First-principles data

The (B_C–Ge_Si) defect complex in 4H-silicon carbide (4H polytype, charge +1, spin 1, on the hexagonal site of Si and the quasi-cubic site of C, about C1 symmetry, nucleus: C with 4 Si at 1.89 to 1.90 Å, 3.04 Å from the atom with the most spin) was studied in HSE06 (remark: the ground state is unsure), where its smallest-magnitude principal value of the ¹³C hyperfine tensor equals 0.83 MHz, its middle principal component of the carbon-13 HFC tensor (ordered by magnitude) equals 2.72 MHz, its principal ¹³C hyperfine coupling constant of largest magnitude equals 18.8 MHz and its core-polarization correction to the ¹³C Fermi-contact hyperfine coupling equals -7.34 MHz.
Within HSE06, the point defect W_C in cubic diamond (carbon) (charge +1, spin 1/2, about D2d symmetry, nucleus: C with 4 C at 1.53 to 1.55 Å, 4.38 Å from the atom with the most spin, mean of 8 alike) is found to have a smallest-magnitude principal value of the ¹³C hyperfine tensor of 0.95 MHz, a middle principal component of the carbon-13 HFC tensor (ordered by magnitude) of 1.00 MHz, a principal ¹³C hyperfine coupling constant of largest magnitude of 1.68 MHz and a core-polarization correction to the ¹³C Fermi-contact hyperfine coupling of 0.01 MHz.